formula & symmetry & system & theory & onset energy of strong light absorption (abs. coeff. 10/μm) [eV] & reflectivity R(λ = 589 nm) [%] & refractive index at 589 nm & extinction coefficient k at 589 nm & refractive index at 193 nm & extinction coefficient k at 193 nm \\
\hline
KAlSe2 & I4/mcm & -1.2% biaxial strain in the (001) plane & B3LYP & 5.057 & 13.94 & 2.192 & 0.000 & 3.294 & 1.524 \\
Mg$_{2}$As$_{2}$O$_{7}$ & P-1 & - & PBE0-1/3 & 7.888 & 5.723 & 1.629 & 0.000 & 1.794 & 0.000 \\
Cu$_{2}$ZnSiSe$_{4}$ & Pmn2$_{1}$ & P = 1.5 GPa & HSE12 & 3.591 & 22.29 & 2.789 & 0.001 & 2.665 & 1.502 \\
HfZr3O8 & I-42m & - & DD-RSH-CAM & 6.996 & 12.31 & 2.081 & 0.000 & 2.527 & 0.000 \\